DFT results

| Formula | Case | Theory | Remark | Vertical level above valence band of bixbyite In2O3 (charge +1 to 0) [eV] | Structural relaxation energy after vertical charging, q = +1 to q = 0 [eV] | Vertical level above valence band of bixbyite In2O3 (charge 0 to +1) [eV] | Structural relaxation energy after vertical charging, q = 0 to q = +1 [eV] | Total mass-weighted displacement, +1/0 [amu^½ Å] |
|---|---|---|---|---|---|---|---|---|
| O vacancy near the interface of a-Al$_2$O$_3$ on In$_2$O$_3$(001) in the bixbyite (Ia-3) structure | 4.8 Å into bixbyite In$_2$O$_3$ from interface 2, site bonded to 4 In | HSE06 | one site in one model; not converged with the cell's size; this method missed its lab check; includes rebonding | 3.08 | 0.62 | 1.60 | 0.87 | 7.2 |